Computed values

formula & symmetry & case & theory & remark & result \\
\hline
Cu6V2S4Te3Se & Cm & - & GGA-PBEsol & - & atomic volume 21.1 Å³/atom \\
Mg2SeI2 & P-3m1 & two-dimensional structure, 3-layer stack & HISS+SOC & - & IP 6.69 eV \\
Ti6TaAlC4 & P-6m2 & neutral Ti vacancy (site 1 of 3), 48-atom cell, from the pure elements & GGA-PBEsol & - & ΔE_f 5.86 eV \\
Sr3Nb2O7 & I4/mmm & Ta substituting for Nb, 1 in 4 & HSE & - & DOS within ~0.4 eV of E_F 0.196 states/eV per atom \\
Cu2AsCl & P3m1 & (11-20) facet, thickness t = 10.0 Å & BLYP & doubtful & DOS within ~0.2 eV of E_F 0.337 states/eV per atom \\
Sc6Sn2O & P-3m1 & (0001) surface, 20.4 Å film & r2SCAN+D3(BJ)-ATM & - & surface energy σ 1.47 J m⁻² \\
ScMnNi3Cu3 & R3 & - & r²SCAN & - & ρ 7.578 g/cc; average nearest-neighbor distance 2.401 angstrom; mean bond length at the Sc site for 12-fold coordination 2.674 angstrom; mean bond length at the Mn site for 12-fold coordination 2.647 angstrom \\
Sc8C2N2SeS3 & C2/m & - & r²SCAN & - & mean bond length at the Se site for 6-fold coordination 2.664 angstrom; mean bond length at the S site for 6-fold coordination 2.639 angstrom \\